Computed values

r2SCAN on HSE06 geometries gives the complex formed by a scandium dopant on an aluminum site and a nitrogen self-interstitial in wurtzite AlN in P6₃mc, #186 (charge +1, spin 1, about Cs symmetry, nucleus: Al with 4 N at 1.86 to 1.94 Å, 4.41 Å from the atom with the most spin) (remark: the isotropic part lacks core polarization) a ²⁷Al Fermi contact coupling A_iso of 3.35 MHz and a b(²⁷Al) = (A∥ − A_iso)/2 of 0.55 MHz.